First-principles data

Within r2SCAN+U, the (410) face of ramsdellite O2Ti is found to have a surface formation energy of 1.06 J m-2. Experimentally, O2Ti (rutile, P42/mnm) has a mean surface energy of 2.2 J/m² (anhydrous surface).

Sr2PtZn (R3m) was studied in r2SCAN+rVV10, where its net spin moment equals 0.00 μB/atom.

Within DFT (r2SCAN), SrPbBi2TiNb2O12 (I4mm) is found to have an optical dielectric constant calculated with r2SCAN of 6.21.

Within r2SCAN+rVV10, YCu2Ga3 (C2/m) is found to have a mass density of 7.19 g/cm3, a formation energy ΔEcp relative to the most competing phases of 36 meV/atom, a cohesive energy (E_coh) of 4.07 eV/atom and a total DOS at the Fermi energy of 0.26 per eV per atom.

Within DFT (r2SCAN), zircon-type LuVO4 (I41/amd) is found to have a mass density of 6.30 g/cm3, a formation energy ΔEcp relative to the most competing phases of -195 meV/atom and a cohesive energy (E_coh) of 6.64 eV/atom. When LuVO4 (I41/amd) is measured, the density is 6.23 g/cm³ (zircon type).

AlIn2N3 (Cmc21, #36) was studied in DFT (r2SCAN), where its vertical energy gap from the conduction band edge to the next band up equals 2.56 eV, its minimum splitting between the top two valence bands near the VBM equals 0.16 eV, its hole effective mass in the lightest direction equals 0.36 mₑ, its mh* along the heaviest direction equals 4.76 mₑ, its magnitude of the exchange splitting of the valence band edge equals 0.00 eV and its VB1–VB2 splitting at the VBM equals 0.29 eV.

The (031) face of AuLa3O (Pnma, #62) was studied in DFT (r2SCAN), where its vacuum work function equals 2.98 eV.

Within the study of doping limits (r2SCAN+rVV10, against HSE06's band edges), Ag2CdGeTe4 (I-4, #82) is found to have an upper limit of the Fermi level under n-type doping, measured down from the CBM of 0.361 eV and a p-type Fermi-level pinning energy above the valence-band maximum of 0.07 eV.

Within DFT (r2SCAN), a dilute La solute in Nb4N5 (I4/m) is found to have a ΔH_sol(La on Nb site) of -0.18 eV, a heat of solution of lanthanum on the niobium sublattice at the solubility limit of 3.56 eV, a ΔV per La-for-Nb substitution of 14.7 Å3 and a La–vacancy binding energy for La on the Nb site of 1.22 eV.

Within r2SCAN+rVV10, O6TaTlW (Ima2, #46) is found to have a mass density of 7.92 g/cm3, a formation energy ΔEcp relative to the most competing phases of -16 meV/atom and a cohesive energy (E_coh) of 6.49 eV/atom.

Within DFT (r2SCAN), N6Ta3Zr (P21/m, #11) is found to have a net spin moment of 0.00 μB/atom.

Within DFT (r2SCAN), DyPdBi (F-43m) is found to have a mass density of 10.71 g/cm3 and a formation energy ΔEcp relative to the most competing phases of -150 meV/atom.

Within r2SCAN+rVV10, LaRuSi (P4/nmm, #129) is found to have a theoretical band gap of 0.00 eV.

F2OSr2 (P42/mcm, #132) was studied in r2SCAN+rVV10, where its net spin moment equals 0.00 μB/atom.

A Sr dopant on a Tm site in S3Tm2 (P21/m, #11) was studied in the study of a defect (r2SCAN, against HSE06's band edges, with one trapped carrier's self-interaction removed), where its mid-gap defect formation energy in the most favourable chemical-potential limit equals 0.46 eV.

CaCu2S2 (P-3m1, #164) was studied in r2SCANh, where its heat of formation equals -1.16 eV/atom.

Within r2SCAN+rVV10, the (20-3) surface of Ca2Fe7O11 (C2/m) is found to have a surface formation energy of 1.76 J m-2.

Gd2N3Zr2 (C2/m, #12) was studied in DFT (r2SCAN), where its rigidity modulus equals 99 GPa and its Young's modulus E equals 245 GPa.

LaNi4Si (Cmmm) was studied in DFT (r2SCAN), where its rigidity modulus equals 58 GPa and its Young's modulus E equals 154 GPa.

Within r2SCAN+U, CaMgO7P2 (P-1, #2) is found to have a mean atomic volume of 11.5 Å^3/atom.

The (101) face of Cs2GeTe4 (Pnma, #62) was studied in the study of adsorption in HSE06+D4 (starting from r2SCAN+rVV10's structures) (remark: at this coverage), where its ΔE_ads of H (HSE06-D4) equals 0.56 eV.

The (100) surface of Yb2O3 (Ia-3) was studied in DFT (r2SCAN), where its surface formation energy equals 2.40 J m-2.

Sr4Bi2O (I4mm) was studied in G0W0 with spin-orbit coupling, where its theoretical band gap equals 1.42 eV.

Within DFT (r2SCAN), the (111) surface of Ti4MnRu3 (P4/mmm) is found to have a vacuum work function of 4.19 eV.